Calculated properties

| Compound | Space group | System | Functional | Energy required to interchange two atoms on nearby lattice sites [eV] |
|---|---|---|---|---|
| ZrMnSi2 | Pbam | single Mn ↔ Si site swap, charge: 0 | r²SCAN | 2.05 |